{"compound": "Ti5NbRu6", "space_group": "No. 71", "method": "r2SCAN meta-GGA", "ρ_calc [g/cm^3]": 8.868, "mean NN distance [Å]": 2.652, "length of lattice vector a [Å]": 4.364, "lattice parameter b [Å]": 6.162, "lattice parameter c [Å]": 13.07, "⟨d⟩ from the Ru site to its 13 NNs [Å]": 2.827}
{"compound": "LiAg2InCl6", "space_group": "No. 146", "method": "DFT (PBEsol)", "CBM effective mass [m₀]": 0.38}
{"compound": "Fr2KAlCl6", "space_group": "No. 225", "method": "HSE06 hybrid DFT", "cell volume per atom [A^3/atom]": 31.3}
{"compound": "Mo3S4Se2", "space_group": "No. 8", "system": "under an applied pressure of 2 GPa", "method": "GFN1-xTB (tight binding)", "remark": "doubtful: it relaxed to a cell whose proportions differ from the given one's by over 8%", "CBM effective mass [m₀]": 0.94}
{"compound": "WMoO6", "space_group": "No. 160", "method": "r2SCAN meta-GGA", "remark": "doubtful", "hole eff. mass (directional harmonic avg.) [m₀]": 1.678}
{"compound": "AgCoRhF6", "space_group": "No. 149", "method": "r2SCANh", "E_onset (α = 10 μm⁻¹) [eV]": 3.382, "spectral reflectance at 589 nm [%]": 8.026, "n at 589 nm": 1.791, "extinction coefficient at 589 nm": 0.000, "n at 193 nm": 1.724, "extinction coefficient at 193 nm": 0.058}
{"compound": "VTe2", "space_group": "P63mc", "system": "at 0.5 GPa", "method": "rev-vdW-DF2+SOC", "electronic DOS in a window of about ±0.2 eV centered on the Fermi energy [states/eV per atom]": 0.673, "max. abs. orbital moment on a single atom [μB]": 0.014}
{"compound": "C4H12Br4CuN2", "space_group": "No. 15", "system": "under an applied pressure of 6 GPa", "method": "rVV10", "remark": "without LO-TO splitting", "highest-frequency Γ mode without LO–TO splitting [cm^-1]": 3143}
{"compound": "Ca2CdZnSe4", "space_group": "No. 25", "method": "DFT (PBEsol)", "cell volume per atom [A^3/atom]": 29.6}
{"compound": "Na2LaYS4", "space_group": "No. 119", "method": "revTPSS", "remark": "doubtful: it includes the strain energy of another functional's geometry", "E_f [eV/atom]": -1.91}
{"compound": "AgCuIn2Bi4", "space_group": "P3m1", "method": "MS-B86bl", "electronic DOS in a window of about ±0.2 eV centered on the Fermi energy [states/eV per atom]": 0.511}
{"compound": "Pb3Mg2Se5", "space_group": "R-3m", "system": "+2% biaxial strain in the (11-20) plane", "method": "MACE-MPA-0 (machine-learned potential)", "E_strain [meV atom⁻¹]": 5.123, "mean in-plane stress σ_∥ (positive = tensile) [GPa]": 1.521}